At the HSE12s level, the point defect S_O (site 1 of 2) in beta-RbCO2 (site fraction 1/16) shows a computed largest Eg near the Fermi energy of 3.857 eV and a computed HOMO-LUMO energy gap ΔEHL of 3.857 eV.
At the DFT (PBEsol) level, the point defect O_i^{×} in IrWHf2O8 (Cmmm) (24-atom host supercell, chemical potentials taken from the elemental phases) shows a defect formation energy of -1.25 eV.